Computed values

Crystal; Symmetry; System; Functional; Remark; Result
MgZnO2; Pmc21, No. 26; point defect Ni_Zn, ordered alloy, elemental reference states for all atomic chemical potentials; r2SCAN with HSE06 band edges; not checked against measurements; "formation energy for EF in the middle of the band gap 1.65 eV; defect charge state q (EF at midgap) 0.00 e"
InAl3As4; P-43m, No. 215; point defect Pb_Al, ordered alloy, elemental reference states for all atomic chemical potentials; rev-vdW-DF2 with HSE06 band edges; not checked against measurements; "formation energy for EF in the middle of the band gap 2.06 eV; defect charge state q (EF at midgap) 1 e"
GaAl7N8; Cm, No. 8; aluminum-site vanadium, ordered alloy, 4b site with 4 N nearest neighbors at an average distance of 1.89 Å, chemical potentials set to those of the pure elements; r2SCAN with HSE06 band edges; not checked against measurements; "formation energy for EF in the middle of the band gap 2.07 eV; defect charge state q (EF at midgap) 0.00 e"
MgZnSe2; P-4m2; Pb on Mg's site, an ordered alloy, with the pure elements as reservoirs; r2SCAN+rVV10 with HSE06 band edges; not checked against measurements; "formation energy for EF in the middle of the band gap 2.82 eV; defect charge state q (EF at midgap) 0.00 e"
InAlP2; P-4m2, No. 115; point defect As_In, using elemental reference phases for the atomic chemical potentials; DFT-HSE06; not checked against measurements; "formation energy for EF in the middle of the band gap 2.33 eV; defect charge state q (EF at midgap) 0.00 e; defect formation energy ΔHD,q (q = +2, EF = EV) 0.53 eV; defect formation energy ΔHD,q (q = +1, EF = EV) 1.25 eV; defect formation energy ΔHD,q (q = 0, EF = EV) 2.33 eV; defect formation energy ΔHD,q (q = -1, EF = EV) 4.45 eV"
Ga7AlAs8; F-43m; Cd on Ga's site, an ordered alloy, on the 24g site with 4 As neighbours at a mean 2.46 Å, with the pure elements as reservoirs; DFT-HSE06; not checked against measurements; "formation energy for EF in the middle of the band gap 1.00 eV; defect charge state q (EF at midgap) -1 e; defect formation energy ΔHD,q (q = -1, EF = EV) 1.74 eV"
rhombohedral bismuth telluride; -; point defect Ge_Bi, using elemental reference phases for the atomic chemical potentials; rev-vdW-DF2 with HSE06 band edges; not checked against measurements; "formation energy for EF in the middle of the band gap 0.41 eV; defect charge state q (EF at midgap) -1 e"
Ge4Se3S; P-1, No. 2; point defect Ga_Ge, ordered alloy, Wyckoff position 2i, coordination 1 S + 2 Se, d_avg = 2.53 Å, Δμ = 0 relative to the pure elements; rev-vdW-DF2 with HSE06 band edges; not checked against measurements; "formation energy for EF in the middle of the band gap -0.09 eV; defect charge state q (EF at midgap) -1 e"
hexagonal La2O3; P-3m1; Co on La's site, with the pure elements as reservoirs; DFT-HSE06; "a hybrid suits this metal reservoir poorly; not checked against measurements"; "formation energy for EF in the middle of the band gap 5.71 eV; defect charge state q (EF at midgap) -1 e; defect formation energy ΔHD,q (q = +4, EF = EV) 2.69 eV; defect formation energy ΔHD,q (q = +3, EF = EV) 3.38 eV; defect formation energy ΔHD,q (q = +1, EF = EV) 5.25 eV; defect formation energy ΔHD,q (q = 0, EF = EV) 6.23 eV"
MgZn7Se8; F-43m, No. 216; point defect Ar_i, ordered alloy, elemental reference states for all atomic chemical potentials; rev-vdW-DF2 with HSE06 band edges; "a lower state may be missing; not checked against measurements"; "formation energy for EF in the middle of the band gap 3.43 eV; defect charge state q (EF at midgap) 0.00 e"
alpha-tin monoxide; -; point defect C_i, using elemental reference phases for the atomic chemical potentials; DFT-HSE06; "an unsure finite-size correction; a lower state may be missing; not checked against measurements"; "formation energy for EF in the middle of the band gap 4.08 eV; defect charge state q (EF at midgap) 2 e; defect formation energy ΔHD,q (q = +2, EF = EV) 3.75 eV"
InAl7N8; Cm, No. 8; point defect Sr_Al, atomically ordered alloy, substitution at the 2a Wyckoff site, 4 neighbouring N atoms, average site–N distance 1.91 Å, atoms exchanged with the pure elements; r2SCAN with HSE06 band edges; "not converged with the cell's size; not checked against measurements"; "formation energy for EF in the middle of the band gap 4.27 eV; defect charge state q (EF at midgap) -1 e"
Ge4SeS3; P-1, No. 2; point defect Cr_i, ordered alloy, elemental reference states for all atomic chemical potentials; r2SCAN+rVV10 with HSE06 band edges; "a lower state may be missing; not checked against measurements"; "formation energy for EF in the middle of the band gap 1.08 eV; defect charge state q (EF at midgap) 1 e"
Mg3CdTe4; P-43m, No. 215; point defect P_Cd, ordered alloy, elemental reference states for all atomic chemical potentials; rev-vdW-DF2 with HSE06 band edges; not checked against measurements; "formation energy for EF in the middle of the band gap 2.62 eV; defect charge state q (EF at midgap) 1 e"
α-quartz germanium dioxide; -; point defect Pt_Ge, using elemental reference phases for the atomic chemical potentials; rev-vdW-DF2 with HSE06 band edges; not checked against measurements; "formation energy for EF in the middle of the band gap 6.51 eV; defect charge state q (EF at midgap) 0.00 e"
Al7BN8; Cm; Se on N's site, an ordered alloy, on the 2a site with 1 B + 3 Al neighbours at a mean 1.83 Å, with the pure elements as reservoirs; r2SCAN with HSE06 band edges; "a lower state may be missing; not converged with the cell's size; not checked against measurements"; "formation energy for EF in the middle of the band gap 3.54 eV; defect charge state q (EF at midgap) 1 e"